First-principles data

r²SCAN+SOC predicts that the (11-20) surface of IrSb in P63/mmc (10.0 Å film) has an electronic DOS in a window of about ±0.2 eV centered on the Fermi energy of 0.500 states/eV per atom.